Mg2Hg2S2SeTe [Cm] was studied in HISS, where its energy of mixing from Hg4S2SeTe and Mg4S2SeTe in the Cm structure equals 10.98 meV/atom.